Within r2SCAN+SOC, Ba2LaGaTe5 (space group No. 36) is found to have a spin splitting ΔE_VB of 2 meV, an α (VB spin splitting) of 0.13 eV Å, a conduction-band spin splitting of 7 meV and a k-linear conduction-band spin-splitting coefficient of 0.48 eV Å.
Within r2SCAN+SOC, AgZrO(PO4) (space group C2/c) is found to have a spin splitting ΔE_VB of 0.00 meV, an α (VB spin splitting) of 0.00 eV Å, a conduction-band spin splitting of 0.00 meV and a k-linear conduction-band spin-splitting coefficient of 0.00 eV Å.
FrAl5S8 (space group C2/m) was studied in r2SCAN+SOC, where its spin splitting ΔE_VB equals 0.00 meV, its α (VB spin splitting) equals 0.00 eV Å, its conduction-band spin splitting equals 0.00 meV and its k-linear conduction-band spin-splitting coefficient equals 0.00 eV Å.
Within r2SCAN+SOC, CdZnO2 (space group No. 8) is found to have a spin splitting ΔE_VB of 11 meV and a conduction-band spin splitting of 0.00 meV.
strontium tetrafluoroborate (Sr(BF4)2) (space group No. 12) was studied in r2SCAN+SOC, where its spin splitting ΔE_VB equals 0.00 meV, its α (VB spin splitting) equals 0.00 eV Å, its conduction-band spin splitting equals 0.00 meV and its k-linear conduction-band spin-splitting coefficient equals 0.00 eV Å.
Within r2SCAN+SOC, C2H7N5O4 (space group P21/c) is found to have a spin splitting ΔE_VB of 0.00 meV, an α (VB spin splitting) of 0.00 eV Å, a conduction-band spin splitting of 0.00 meV and a k-linear conduction-band spin-splitting coefficient of 0.00 eV Å.
Cs3YTa2O8 (space group No. 164) was studied in r2SCAN+SOC, where its spin splitting ΔE_VB equals 0.00 meV, its α (VB spin splitting) equals 0.00 eV Å, its conduction-band spin splitting equals 0.00 meV and its k-linear conduction-band spin-splitting coefficient equals 0.00 eV Å.
Within r2SCAN+SOC, NaY3F10 (space group No. 225) is found to have a spin splitting ΔE_VB of 0.00 meV, an α (VB spin splitting) of 0.00 eV Å, a conduction-band spin splitting of 0.00 meV and a k-linear conduction-band spin-splitting coefficient of 0.00 eV Å.
Within r2SCAN+SOC, PZT 50/50 (Pb2ZrTiO6) (space group No. 146) is found to have a spin splitting ΔE_VB of 6 meV, a conduction-band spin splitting of 7 meV and a k-linear conduction-band spin-splitting coefficient of 0.15 eV Å.
Within r2SCAN+SOC, C12H12Br2N4O3 (space group P21) is found to have a spin splitting ΔE_VB of 8 meV and a conduction-band spin splitting of 0.00 meV.
Within r2SCAN+SOC, Cs2Zr(AsO4)2 (space group No. 147) is found to have a spin splitting ΔE_VB of 0.00 meV, an α (VB spin splitting) of 0.00 eV Å, a conduction-band spin splitting of 0.00 meV and a k-linear conduction-band spin-splitting coefficient of 0.00 eV Å.
Within r2SCAN+SOC, FrK5I6 (space group No. 12) is found to have a spin splitting ΔE_VB of 0.00 meV, an α (VB spin splitting) of 0.00 eV Å, a conduction-band spin splitting of 0.00 meV and a k-linear conduction-band spin-splitting coefficient of 0.00 eV Å.
BaGe6N8 (space group Imm2) was studied in r2SCAN+SOC, where its spin splitting ΔE_VB equals 0.00 meV and its conduction-band spin splitting equals 0.00 meV.
K4Y3InS8 (space group R-3m) was studied in r2SCAN+SOC, where its spin splitting ΔE_VB equals 0.00 meV, its α (VB spin splitting) equals 0.00 eV Å, its conduction-band spin splitting equals 0.00 meV and its k-linear conduction-band spin-splitting coefficient equals 0.00 eV Å.
Within r2SCAN+SOC, Cs3KTe2 (space group No. 115) is found to have a spin splitting ΔE_VB of 0.00 meV and a conduction-band spin splitting of 0.00 meV.
WMoSe4 (space group P-6m2) was studied in r2SCAN+SOC, where its spin splitting ΔE_VB equals 0.00 meV and its conduction-band spin splitting equals 50 meV.
Within r2SCAN+SOC, GaC3NH12 (space group R3m) is found to have a spin splitting ΔE_VB of 0.00 meV, an α (VB spin splitting) of 0.06 eV Å and a conduction-band spin splitting of 0.00 meV.
Within r2SCAN+SOC, BaGeV2O8 (space group No. 12) is found to have a spin splitting ΔE_VB of 0.00 meV, an α (VB spin splitting) of 0.00 eV Å, a conduction-band spin splitting of 0.00 meV and a k-linear conduction-band spin-splitting coefficient of 0.00 eV Å.
Within r2SCAN+SOC, LiCuBr2 (space group No. 122) is found to have a spin splitting ΔE_VB of 3 meV, an α (VB spin splitting) of 0.05 eV Å and a conduction-band spin splitting of 0.00 meV.
arsenic dioxide (AsO2) (space group No. 62) was studied in r2SCAN+SOC, where its spin splitting ΔE_VB equals 0.00 meV, its α (VB spin splitting) equals 0.00 eV Å, its conduction-band spin splitting equals 0.00 meV and its k-linear conduction-band spin-splitting coefficient equals 0.00 eV Å.
Within r2SCAN+SOC, AcBi2O4At (space group No. 123) is found to have a spin splitting ΔE_VB of 0.00 meV, an α (VB spin splitting) of 0.00 eV Å, a conduction-band spin splitting of 0.00 meV and a k-linear conduction-band spin-splitting coefficient of 0.00 eV Å.
barium orthoborate (Ba3(BO3)2) (space group No. 58) was studied in r2SCAN+SOC, where its spin splitting ΔE_VB equals 0.00 meV, its α (VB spin splitting) equals 0.00 eV Å, its conduction-band spin splitting equals 0.00 meV and its k-linear conduction-band spin-splitting coefficient equals 0.00 eV Å.
C6H20I4N2O2Pb (space group No. 14) was studied in r2SCAN+SOC, where its spin splitting ΔE_VB equals 0.00 meV, its α (VB spin splitting) equals 0.00 eV Å, its conduction-band spin splitting equals 0.00 meV and its k-linear conduction-band spin-splitting coefficient equals 0.00 eV Å.
thallium hexafluorogermanate (Tl2GeF6) (space group No. 164) was studied in r2SCAN+SOC, where its spin splitting ΔE_VB equals 0.00 meV, its α (VB spin splitting) equals 0.00 eV Å, its conduction-band spin splitting equals 0.00 meV and its k-linear conduction-band spin-splitting coefficient equals 0.00 eV Å.